Computed values

Q: What does r²SCAN+rVV10 give for a neutral Ga atom on Ge's site in Ge(110) surface covered with adsorbed chlorine (1.36 nm² supercell) (remark: this method missed its lab check; includes the strain of a crowded layer)?
A: The segregation energy from the sixth atomic layer to the top atomic layer, negative if favourable is -0.12 eV, the total-energy difference E_2nd layer − E_6th layer is -0.03 eV, the segregation energy from the sixth atomic layer to the third atomic layer, negative if favourable is -0.07 eV, the ΔE_seg (L6 → L4), <0 favourable is -0.10 eV and the E_seg, sixth layer → top layer, with the top-site Cl released as ½ Cl2 gas (negative = favourable) is 1.20 eV.

Q: What does rev-vdW-DF2//r²SCAN+rVV10 give for a neutral P atom on Sb's site in clean InSb(110) (1.80 nm² cell) (remark: r2SCAN+rVV10 missed its lab check)?
A: The segregation energy from the sixth atomic layer to the top atomic layer, negative if favourable is 0.25 eV, the total-energy difference E_2nd layer − E_6th layer is -0.02 eV, the segregation energy from the sixth atomic layer to the third atomic layer, negative if favourable is 0.07 eV and the ΔE_seg (L6 → L4), <0 favourable is -0.01 eV.